| compound | space group | case | method | remark | result |
|---|---|---|---|---|---|
| Ga8Ag16B8TeSe31 | P1, no. 1 | - | HSE | - | calculated band gap Eg 1.86 eV |
| Re2CaO8 | P-3m1, no. 164 | face: (0 0 1) | r2SCAN, with faces that a learned potential relaxed and DFT didn't | - | energy of formation of a 5 nm nanocrystal based on surface slabs optimised with an ML potential instead of DFT -2.113 eV per atom |
| HgAg2SiTeS3 | Cm, no. 8 | hydrogen interstitial | the study of a defect (r2SCAN+rVV10, against HSE06's band edges) | - | mid-gap defect formation energy in the most favourable chemical-potential limit 1.25 eV |
| Al2MnCr2Mo | P4mm, no. 99 | - | r²SCAN | - | net spin moment 0.19 μ_B/atom |
| SnCuAsTe | R3m, no. 160 | - | RPBE | on (0001) | Cdl (RPBE) 13.5 μF/cm²; PZC (RPBE) -0.50 V |
| FeB-type PtY | Pnma, no. 62 | (210) face | r²SCAN | on (210), next to Y | r2SCAN activation energy for dissociation of adsorbed H2 0.14 eV; H2 dissociation barrier starting from the gas-phase molecule at the r2SCAN level 0.006 eV; H2 dissociation TS energy (r2SCAN) 0.01 eV |
| CdZnSn2As4 | I-4 | (213) surface | r²SCAN | - | E_surf 0.72 J/m^2 |
| Sc4BiSe2 | Cmcm | (130) surface | r²SCAN | - | work function 3.31 eV |